| Formula | Symmetry | Case | Method | Result |
|---|---|---|---|---|
| Ti-Ir compound Ti<sub>5</sub>Ir<sub>3</sub> | No. 123 | - | WC | density of states N(E) averaged over approximately E<sub>F</sub> ± 0.2 eV 0.673 states/eV per atom |
| Hf-Mo compound Hf<sub>2</sub>Mo | No. 139 | in the Ti<sub>2</sub>Mo lattice | PBEsol | density of states N(E) averaged over approximately E<sub>F</sub> ± 0.2 eV 1.282 states/eV per atom; average electron speed at the Fermi level 3.931 10⁵ m/s |
| Co-Pt-Al compound CoPt<sub>2</sub>Al<sub>4</sub> | No. 166 | (0001) biaxial strain, ε<sub>∥</sub> = +2.4%, ε<sub>⊥</sub> = 0 | r²SCAN | density of states N(E) averaged over approximately E<sub>F</sub> ± 0.2 eV 0.165 states/eV per atom; E<sub>strain</sub> 20.55 meV/atom; direction-averaged in-plane stress σ<sub>ip</sub> (positive for tension) 8.906 GPa |
| Mg-Y-Zn compound Mg<sub>2</sub>YZn<sub>4</sub> | No. 139 | - | r²SCAN+rVV10+SOC | density of states N(E) averaged over approximately E<sub>F</sub> ± 0.2 eV 0.335 states/eV per atom |
| TiAl<sub>2</sub>Si<sub>2</sub> (titanium aluminum silicide) | No. 164 | - | vdW-DF-cx | density of states N(E) averaged over approximately E<sub>F</sub> ± 0.2 eV 0.326 states/eV per atom |
| Mn<sub>2</sub>GaB<sub>6</sub> (manganese gallium boride) | No. 166 | in the Al<sub>2</sub>GaB<sub>6</sub> lattice | r²SCAN | density of states N(E) averaged over approximately E<sub>F</sub> ± 0.2 eV 0.351 states/eV per atom; near-E<sub>F</sub> spin polarization 21.15 %; largest atomic spin magnetic moment 3.558 μ_B |
| Nb-Mn-Al compound NbMn<sub>4</sub>Al | No. 216 | - | r²SCAN | density of states N(E) averaged over approximately E<sub>F</sub> ± 0.2 eV 0.777 states/eV per atom; near-E<sub>F</sub> spin polarization -16.55 %; largest atomic spin magnetic moment 3.544 μ_B |
| Nb-Ir-Pt compound Nb<sub>2</sub>IrPt<sub>5</sub> | No. 139 | uniaxial strain ∥ [100]: -1% | r²SCAN+SOC | density of states N(E) averaged over approximately E<sub>F</sub> ± 0.2 eV 0.893 states/eV per atom; E<sub>strain</sub> 1.589 meV/atom; tension-positive uniaxial stress -3.357 GPa |
| HfTaC2 | R-3m | - | r²SCAN | density of states N(E) averaged over approximately E<sub>F</sub> ± 0.2 eV 0.265 states/eV per atom; average electron speed at the Fermi level 7.840 10⁵ m/s; directionally averaged bare plasma frequency 6.430 eV; in-plane Drude plasma frequency 6.350 eV; intraband plasma energy for polarisation parallel to the c axis 6.587 eV; orientation-averaged ρλ product 10.24 10⁻¹⁶ Ω m² |
| InB3N3As | R3m | - | optB88-vdW | density of states N(E) averaged over approximately E<sub>F</sub> ± 0.2 eV 0.089 states/eV per atom |
| HfV<sub>3</sub>Al<sub>2</sub>C<sub>2</sub> (hafnium vanadium aluminum carbide) | No. 156 | - | LDA | density of states N(E) averaged over approximately E<sub>F</sub> ± 0.2 eV 0.516 states/eV per atom |
| La-Sr-Mg-In compound LaSrMgIn | No. 216 | - | PBEsol | density of states N(E) averaged over approximately E<sub>F</sub> ± 0.2 eV 0.699 states/eV per atom; average electron speed at the Fermi level 3.026 10⁵ m/s; G<sub>Hill</sub> 21.28 GPa; Young's modulus (Voigt–Reuss–Hill average) 53.26 GPa; C<sub>11</sub> 49.91 GPa; C<sub>12</sub> 28.66 GPa |
| Ta-Mo compound Ta<sub>5</sub>Mo<sub>3</sub> | No. 123 | - | vdW-DF3-opt1 | density of states N(E) averaged over approximately E<sub>F</sub> ± 0.2 eV 0.861 states/eV per atom |
| Sr-Pt-Al compound SrPtAl | No. 189 | - | BLYP | density of states N(E) averaged over approximately E<sub>F</sub> ± 0.2 eV 0.494 states/eV per atom |
| S2 Sn3 Te4 | No. 156 | in the Zr<sub>3</sub>S<sub>2</sub>Te<sub>4</sub> lattice | LDA | density of states N(E) averaged over approximately E<sub>F</sub> ± 0.2 eV 0.617 states/eV per atom |
| Mn-Co-Ni compound MnCoNi<sub>4</sub> | No. 25 | P = 20 GPa | HSE06 | density of states N(E) averaged over approximately E<sub>F</sub> ± 0.2 eV 0.302 states/eV per atom; near-E<sub>F</sub> spin polarization -33.91 %; largest atomic spin magnetic moment 3.839 μ_B |